Computed values

Formula	Space group	Case	Functional	Remark	Result
Cd$_{3}$Mg$_{3}$S$_{5}$Te	No. 156	-	SevenNet-0 (machine-learned potential)	-	formation energy from the elements -0.97 eV per atom
Ba$_{2}$MnTeO$_{6}$	No. 225	-1.5% equibiaxial strain in (001)	MACE-MPA-0 (machine-learned potential)	not the ground state; without LO-TO splitting	highest phonon wavenumber at q = 0 (without LO–TO splitting) 686 1/cm
SnPbGe2Si8	P1	+1.2% biaxial strain in the (010) plane	r²SCAN	-	calculated E$_{g}$ 0.30 eV
ScAlN$_{2}$	No. 12	-	PBEsol	-	lowest ω$_{opt}$(Γ) (< 0 if imaginary) 210.4 1/cm